DFT results

La$_5$NiTe$_2$ (010) surface (Pbam), 18.8 Å slab by PET-OMat-S (machine-learned potential) → surface energy γ 0.61 J/m^2
SrIrCuZn (R3m), (11-20) surface, 10.7 Å film by r2SCAN+SOC → surface energy γ 1.15 J/m^2
La$_5$SnTe$_4$ (110) surface (I4/m), 14.4 Å slab by mBEEF (remark: doubtful: it includes the strain energy of another functional's geometry) → surface energy γ 0.51 J/m^2
Rh$_8$In (110) surface (I4/mmm), 11.5 Å slab by r2SCAN+rVV10 (remark: doubtful: it includes the strain energy of another functional's geometry) → surface energy γ 2.88 J/m^2
Au$_3$In$_4$Sb$_2$ (010) surface (Immm), 9.4 Å slab by optB88-vdW (remark: doubtful: it includes the strain energy of another functional's geometry) → surface energy γ 0.60 J/m^2
MgLa$_2$Al (110) surface (Fm$\bar{3}$m), 8.1 Å slab by SevenNet-l3i5 (machine-learned potential) → surface energy γ 0.57 J/m^2
La$_2$SbO$_2$ (101) surface (I4/mmm), 7.7 Å slab by vdW-DF-cx (remark: doubtful: it includes the strain energy of another functional's geometry) → surface energy γ 1.00 J/m^2
NaCuBrI (P3m1), (11-20) surface, 10.8 Å film by HISS (remark: doubtful: it includes the strain energy of another functional's geometry) → surface energy γ 0.10 J/m^2